[r2SCAN+rVV10 with HSE06 band edges] As3Ga5Se3 in Pmm2, #25, silicon at the gallium position, Wyckoff position 2g (0, 0.34, 0.01), chemical potential limit giving the lowest defect formation energy: defect formation energy ΔH_D,q (q = +1, E_F = E_V) = -0.16 eV, defect formation energy ΔH_D,q (q = 0, E_F = E_V) = 1.25 eV, defect formation energy ΔH_D,q (q = -1, E_F = E_V) = 2.76 eV